With vdW-DF2, we obtain for BMe3 adsorbed on bare NiSi(010), in the setting Pnma, whose b is the shortest axis (coverage 0.89 per nm², intact) (remark: not checked against measurements; the thin slab distorts; the surface is metastable, as it has a lower form) an electronic adsorption energy ΔE_ads, exothermic negative of -0.34 eV. With optB88-vdW//rev-vdW-DF2, we obtain for F(ads) on IrAl(110), Al/Ir-terminated (remark: the same calculation in rev-vdW-DF2 missed its lab check) an adsorbate binding energy (negative = attractive) of -4.59 eV and a formation energy with HF(g) and H₂(g) as reference states of -0.80 eV. Calculations on acetylacetone (enol) adsorbed on bare Cu2O(111) (coverage 0.81 per nm², intact) with rev-vdW-DF2//r2SCAN+rVV10 yield an electronic adsorption energy ΔE_ads, exothermic negative of -1.25 eV. Calculations on SiH2(NEt2)2 adsorbed on β-Si3N4(0001) with 6.0 NH2 and 6.0 NH per nm² (coverage 0.67 per nm², intact) with RPBE-D3//r2SCAN+rVV10 (remark: not checked against measurements) yield an electronic adsorption energy ΔE_ads, exothermic negative of -0.75 eV. With r2SCAN+rVV10, we obtain for the H₂O/amorphous InGaZnO₄ adsorption system with a bare substrate (adsorbed without dissociation, 0.86/nm²) (remark: not checked against measurements; one small patch, and a learned potential made the glass; at best metastable, as a reacted form is lower in r2SCAN+rVV10) an electronic adsorption energy ΔE_ads, exothermic negative of -1.45 eV. With rev-vdW-DF2//r2SCAN+rVV10, we obtain for Al(NMe2)3 adsorbed on amorphous HfO2 with 6.7 OH per nm² (coverage 0.84 per nm², intact) (remark: not checked against measurements; one small patch, and a learned potential made the glass; counts from the monomer, though the vapour can be largely dimers; at best metastable, as a reacted form is lower in r2SCAN+rVV10) an electronic adsorption energy ΔE_ads, exothermic negative of -2.12 eV. Calculations on EtCOOH adsorbed on Si(100)-(2×1), with one H on each dimer atom (coverage 0.85 per nm², intact) with rev-vdW-DF2//r2SCAN+rVV10 (remark: not checked against measurements; at best metastable, as a reacted form is lower in r2SCAN+rVV10) yield an electronic adsorption energy ΔE_ads, exothermic negative of -0.34 eV. With RPBE//rev-vdW-DF2, we obtain for SiClI3 adsorbed on Si-terminated ZrSi2(021) (axes c < a < b) (remark: the same calculation in rev-vdW-DF2 missed its lab check; some starts fell apart, so it may be short-lived) an adsorbate binding energy (negative = attractive) of 0.65 eV and a formation energy with HCl(g), SiH₄(g), HI(g) and H₂(g) as reference species of -1.75 eV. With RPBE-D3//r2SCAN+rVV10, we obtain for SiCl₄/hydroxylated bixbyite In₂O₃(111), bridging OH density 3.4 nm⁻² (adsorbed without dissociation, 0.56/nm²) (remark: not checked against measurements; partly dissociated, with a bond stretched by over 18%; at best metastable, as a reacted form is lower in r2SCAN+rVV10; a bond of the surface opens) an electronic adsorption energy ΔE_ads, exothermic negative of -1.05 eV. With rev-vdW-DF2//r2SCAN+rVV10, we obtain for SiH₂Cl₂ on amorphous SiO₂ carrying OSiMe3 and OH at 2.1 and 2.1 per nm², respectively (adsorbed without dissociation, 0.69/nm²) (remark: not checked against measurements; distant slab atoms move, so it may depend on the cell's size; one small patch, and a learned potential made the glass; the surface is metastable, as it has a lower form) an electronic adsorption energy ΔE_ads, exothermic negative of -0.42 eV. With RPBE-D3//r2SCAN+rVV10, we obtain for GaMe3 adsorbed on fluorinated α-Al2O3(0001), with 15.3 bridging F per nm² (adsorbed without dissociation, 0.73/nm²) (remark: not checked against measurements) an electronic adsorption energy ΔE_ads, exothermic negative of -0.40 eV. With r2SCAN+rVV10, we obtain for HfCp2Cl2 adsorbed on TiN(111), with a full layer of O in the places of the next N (adsorbed without dissociation, 1.08/nm²) (remark: not checked against measurements; an idealized termination; a bond of the surface opens) an electronic adsorption energy ΔE_ads, exothermic negative of -0.93 eV.